Simulation summary

[r²SCAN] calcium tin telluride Ca8Sn2Te9 in No. 164: formation energy per atom = -1.61 eV atom⁻¹
[r²SCAN] La2Au2Al in Immm: density = 9.20 g/cm^3, energy relative to the most stable decomposition products = 85 meV/atom, cohesive energy of the solid = 4.43 eV atom⁻¹, DOS(EF) = 1.05 per eV per atom
[r²SCAN] CaSmAlGeO6 in No. 7: mean atomic volume = 10.4 A^3/atom
[r²SCAN] magnesium cobalt phosphide Mg4Co7P6 in No. 229, (111) surface plane (remark: on (111), with the saddle 0.10 eV below the gas): r²SCAN barrier height Eb for dissociative chemisorption of gaseous CO2 = 0.00 eV
[r2SCAN+rVV10] lanthanum hafnium tantalum oxide LaHfTaO6 in No. 33: bulk modulus K = 176 GPa
[HSE06] CuGaSnSeS3 in No. 12: calculated band gap = 1.36 eV
[r2SCAN+rVV10] thallium bismuth manganese oxide TlBiMn2O6 in No. 146: calculated lowest direct bandgap = 2.08 eV
[r2SCAN+U+rVV10] Cu(NO3)2 in No. 148, (12-32) surface plane (remark: may be polar): surface formation energy = 0.41 J/m²
[r²SCAN] chromium tungsten nitride CrW2N3 in No. 63: formation energy per atom = -0.47 eV atom⁻¹
[r²SCAN] PdCd intermetallic in No. 123: total magnetic moment per atom = 0.00 μ_B/atom
[r2SCAN+rVV10] BaRhIn intermetallic in No. 14: mean atomic volume = 28.6 A^3/atom
[r²SCAN] yttrium aluminum nitride YAl7N8 in No. 26: G = 98 GPa, elastic modulus = 252 GPa